Simulation summary

| Formula | Symmetry | System | Method | Remark | Result |
|---|---|---|---|---|---|
| MgZn<sub>4</sub>O<sub>8</sub> | F-43m, No. 216 | cell parameters taken from MgMn<sub>4</sub>O<sub>8</sub> | LDA | doubtful | DOS within ~0.4 eV of E<sub>F</sub> 1.106 states/eV per atom |
| HfPt<sub>6</sub>Si<sub>6</sub> | P6/mmm, No. 191 | at 10 GPa | PBE | doubtful | DOS within ~0.4 eV of E<sub>F</sub> 0.434 states/eV per atom |
| Mo9PtNiCu | P4mm | - | r2SCAN | - | DOS within ~0.4 eV of E<sub>F</sub> 0.725 states/eV per atom |
| PtGeSSe | P4mm, No. 99 | - | revPBE | - | DOS within ~0.4 eV of E<sub>F</sub> 0.375 states/eV per atom |
| TaMoS<sub>4</sub> | P-3m1, No. 164 | - | optB88-vdW | doubtful | DOS within ~0.4 eV of E<sub>F</sub> 0.323 states/eV per atom |
| AgSe | Cccm, No. 66 | - | WC | - | DOS within ~0.4 eV of E<sub>F</sub> 0.360 states/eV per atom |
| TaNbC | P3m1, No. 156 | ordered, space group P3m1, 17% unlike pairs | PBE | - | DOS within ~0.4 eV of E<sub>F</sub> 0.374 states/eV per atom |
| Nb<sub>4</sub>FeS<sub>8</sub> | F-43m, No. 216 | - | PBEsol | - | DOS within ~0.4 eV of E<sub>F</sub> 0.699 states/eV per atom; spin polarisation of the electronic states near the Fermi level -45.23 %; highest spin moment of any atom 3.199 Bohr magnetons |
| HfNb2N3 | P2/m | at 15 GPa | PBEsol | - | DOS within ~0.4 eV of E<sub>F</sub> 0.383 states/eV per atom |
| Pb<sub>3</sub>HfNb<sub>2</sub>O<sub>9</sub> | Cmmm, No. 65 | (001) plane strained biaxially by +2.4%, remaining dimensions unchanged | r2SCAN | - | DOS within ~0.4 eV of E<sub>F</sub> 0.314 states/eV per atom; avg. in-plane stress (+ = tension) 9.339 GPa |
| PtPdSi<sub>2</sub> | P2<sub>1</sub>/m, No. 11 | - | r2SCAN | - | DOS within ~0.4 eV of E<sub>F</sub> 0.241 states/eV per atom |
| Mo<sub>3</sub>SnS<sub>8</sub> | Pmm2, No. 25 | - | LDA | - | DOS within ~0.4 eV of E<sub>F</sub> 0.225 states/eV per atom |
| Ge2Sc4Se3Te5 | R3m | - | rev-vdW-DF2 | - | DOS within ~0.4 eV of E<sub>F</sub> 0.227 states/eV per atom |
| WTiO<sub>4</sub> | Pmmm, No. 47 | under biaxial strain of -1.5% in the (100) plane | SCAN | - | DOS within ~0.4 eV of E<sub>F</sub> 0.475 states/eV per atom |
| L12 Fe<sub>3</sub>Ga | - | without spin polarization | PW91 | - | DOS within ~0.4 eV of E<sub>F</sub> 2.297 states/eV per atom |
| GeSi<sub>8</sub>C<sub>3</sub> | Cm, No. 8 | uniaxial strain ε = -1% along [001] | GFN1-xTB (tight binding) | - | DOS within ~0.4 eV of E<sub>F</sub> 0.163 states/eV per atom; strain energy 0.829 meV/atom; tension-positive uniaxial stress -1.466 GPa |
| LuCu4Al8 | I4/mmm | +1% biaxial strain in the (001) plane | PBE | - | DOS within ~0.4 eV of E<sub>F</sub> 0.281 states/eV per atom; strain energy 1.876 meV/atom; avg. in-plane stress (+ = tension) 2.120 GPa |
| TaNb<sub>2</sub>WO<sub>8</sub> | P-1, No. 2 | - | r2SCAN | - | DOS within ~0.4 eV of E<sub>F</sub> 0.423 states/eV per atom |
| HfMoN2 | C2/m | - | PBEsol | - | DOS within ~0.4 eV of E<sub>F</sub> 0.338 states/eV per atom |
| Ta<sub>2</sub>Al<sub>3</sub>C<sub>4</sub> | P6<sub>3</sub>/mmc, No. 194 | - | PBE | - | DOS within ~0.4 eV of E<sub>F</sub> 0.136 states/eV per atom |
| CrFePtPd | Pmm2, No. 25 | - | LDA | - | DOS within ~0.4 eV of E<sub>F</sub> 1.009 states/eV per atom; highest spin moment of any atom 2.741 Bohr magnetons |
| ordered Hf<sub>0.25</sub>Zr<sub>0.375</sub>Ti<sub>0.375</sub>Si | Pmm2, No. 25 | at 12 GPa | r2SCAN | - | DOS within ~0.4 eV of E<sub>F</sub> 0.473 states/eV per atom |
| RuCo<sub>2</sub>NiSi<sub>8</sub> | C2/m, No. 12 | at 12 GPa | MS2 | - | DOS within ~0.4 eV of E<sub>F</sub> 0.308 states/eV per atom |
| HfV<sub>2</sub>TaN<sub>4</sub> | P3m1, No. 156 | cell parameters taken from HfTi<sub>2</sub>TaN<sub>4</sub> | LDA (VWN) | - | DOS within ~0.4 eV of E<sub>F</sub> 0.495 states/eV per atom |